Simulation summary

amorphous SiO2 surface bearing 4.1 OH groups per nm², reaction [C8H17O3P]H* + MoO2Cl2 → [C8H17O3P]MoO2Cl* + HCl at a full inhibitor layer of octylphosphonic acid (bound by OctPO3H2 + OH* → PC8H18O3* + H2O; 4.1 per nm²), 1.45 nm² supercell by r²SCAN+rVV10 (remark: an unconfirmed saddle; one patch of a glass that a learned potential made; the slab has a lower form) -> Bader partial charge on the reacting O atom in the transition-state structure -1.47 e, Bader partial charge on the reacting H atom in the transition-state structure 0.47 e, Bader partial charge on the reacting Mo atom in the transition-state structure 2.59 e, Bader partial charge on the reacting Cl atom in the transition-state structure -0.43 e